Calculated properties

LDA predicts that the Ta_{Zr} defect (site 1 of 2) in Pt2Zr2Se7Te in P3m1 (1 in 6) (remark: doubtful: it includes the strain energy of another functional's geometry) has a substitutional energy of 2.3 eV.
PET-OMat-S (machine-learned potential) gives the Se_{Ag} defect in orthorhombic AgCNS (1 in 8) a substitutional energy of 1.4 eV.
r2SCAN+rVV10+SOC predicts that the Ga_{Si} defect in Cu2MgSiTe4 in I-42m (1 in 4) (remark: doubtful: it includes the strain energy of another functional's geometry) has a substitutional energy of -0.7 eV.
MS1 predicts that the Si_{Ge} defect in Cu3LaGe2 in P63/mmc (1 in 12) (remark: doubtful: it includes the strain energy of another functional's geometry) has a substitutional energy of 0.3 eV.
r2SCAN gives the Mn_{Cu} defect in CuRh2Si in Fm-3m (1 in 8) a substitutional energy of -0.8 eV.
PBEsol predicts that the Cd_{Hg} defect (site 2 of 3) in Zn2Hg3Se5 in Cm (1 in 9) has a substitutional energy of -0.7 eV.
MACE-MPA-0 (machine-learned potential) gives the Co_{Zn} defect in Ga2ZnRh4Mg in P4/mmm (1 in 4) a substitutional energy of 1.4 eV.
r2SCAN gives the I_{Te} defect in Y4As3Te in Pmmm (1 in 4) (remark: doubtful) a substitutional energy of 1.3 eV.
r2SCAN+D3(BJ) predicts that the C_{Al} defect in sodalite-type Al6Ca4O13 (1 in 12) has a substitutional energy of 7.8 eV.
PBEsol gives the Ru_{Si} defect in wurtzite-stannite HgCu2SiS4 (1 in 4) a substitutional energy of 2.1 eV.
LDA gives the I_{Te} defect (next to 4 Tl and 2 Zr) in ZrTl4Te4 in C2/m (1 in 12) (remark: doubtful: it includes the strain energy of another functional's geometry) a substitutional energy of -0.6 eV.
r2SCAN+rVV10 predicts that the Co_{Mo} defect in 2H-MoS2 in P63/mmc (1 in 8) has a substitutional energy of 4.0 eV.